Simulation summary

## (010) Au2Al surface [Cmc21], 13.3 Å thick
HISS results
E_vac − E_F: 4.80 eV

## (10-11) Cu3Si2 surface [R-3m], 4.6 Å thick
HSE06 results
E_vac − E_F: 4.32 eV

## (001) Ag2CuIn4 surface [C2/m], 16.2 Å thick
PBEsol results
E_vac − E_F: 4.15 eV

## (100) YbAu2Si2 surface [I4/mmm], 4.3 Å thick
PBEsol results
E_vac − E_F: 4.34 eV

## YMnFeGe2 [I-4m2], (100) surface, 7.8 Å film
r²SCAN results
E_vac − E_F: 4.11 eV

## (001) Mg6Ga5Al surface [Immm], 19.2 Å thick
HSE06 results
remark: doubtful
E_vac − E_F: 3.76 eV

## NbTe2 (niobium ditelluride) [P-6m2], atomically thin sheet, 1 monolayer
HSEsol results
E_vac − E_F: 5.26 eV

## (100) Y6BS5 surface [C2/m], 9.4 Å thick
r²SCAN results
E_vac − E_F: 3.34 eV

## (010) La2YRhPd2Sn3 surface [Amm2], 19.6 Å thick
HISS results
E_vac − E_F: 2.60 eV

## (110) Pd5Sn surface [Cmme], 9.1 Å thick
WC results
E_vac − E_F: 5.01 eV

## (100) Ti3GaN surface [P4/mbm], 8.5 Å thick
LDA results
E_vac − E_F: 2.76 eV

## (100) Sc2PdSi2 surface [P4/mbm], 9.5 Å thick
HSE06 results
E_vac − E_F: 3.65 eV

## (10-10) Ti6In2N surface [P-3m1], 15.3 Å thick
PBEsol results
E_vac − E_F: 4.21 eV

## (11-20) Ta4C2N surface [R-3m], 7.8 Å thick
PBEsol results
E_vac − E_F: 3.81 eV

## (10-10) Sc3Pt2 surface [P-3m1], 15.7 Å thick
r²SCAN results
E_vac − E_F: 3.80 eV

## (010) ZrTi3N2 surface [Amm2], 10.4 Å thick
HSE06 results
E_vac − E_F: 3.59 eV

## Hf2TiSe4Te2 [Cm], atomically thin sheet, 1 monolayer
r²SCAN+D3(BJ) results
E_vac − E_F: 5.08 eV

## D022 NbAl3 [I4/mmm], (100) surface, 3.8 Å film
PBEsol results
E_vac − E_F: 4.18 eV

## Ba3Ge4 [Immm], (010) surface, 12.4 Å film
HSE06 results
E_vac − E_F: 3.25 eV

## (110) TaNbWRu surface [F-43m], 4.5 Å thick
HSE06 results
E_vac − E_F: 4.44 eV

## (010) HfPdSi2 surface [Pmc21], 20.9 Å thick
r²SCAN results
E_vac − E_F: 3.43 eV

## SbTeBr [P3m1], atomically thin sheet, 3 layers thick
LAK results
remark: doubtful
E_vac − E_F: 6.45 eV

## (10-10) Mg3Y2Au4 surface [P-3m1], 12.3 Å thick
r²SCAN+D3(BJ) results
remark: doubtful: the cell's symmetry or starting geometry may have kept it from a lower structure
E_vac − E_F: 3.24 eV

## Ti3TaCoAl5 [P4mm], (110) surface, 5.9 Å film
r²SCAN+rVV10 results
remark: doubtful: the cells may be in different spin or electronic states, so their differences needn't come from the stated change
E_vac − E_F: 4.26 eV

## RuCo2Al, (110)-oriented film, approximately 8 Å thick, with Pt on the outermost Al sites
r²SCAN results
E_vac − E_F: 5.14 eV

## (010) Sr2AgGa surface [Amm2], 9.1 Å thick
PBEsol results
E_vac − E_F: 2.86 eV

## (010) Sc5Bi surface [Cmmm], 20.9 Å thick
HSE06 results
E_vac − E_F: 3.61 eV

## GdPtP, (11-20)-oriented film, approximately 10 Å thick, with Y on the outermost Gd sites
PBEsol results
E_vac − E_F: 4.14 eV

## Sc2Ni6Si [C2/m], (110) surface, 8.6 Å film
HSE06 results
E_vac − E_F: 3.56 eV

## CrRh4, (110)-oriented film, parent-cubic {210} orientation, thickness of about 13 Å, with replacement of the outermost rhodium by iridium
PBEsol results
E_vac − E_F: 4.95 eV

## (100) Sr2MgZnBi4 surface [I-4m2], 11.4 Å thick
PBEsol results
E_vac − E_F: 3.85 eV

## (100) FePd2Ni5 surface [I4/mmm], 5.5 Å thick
HSE06 results
E_vac − E_F: 4.59 eV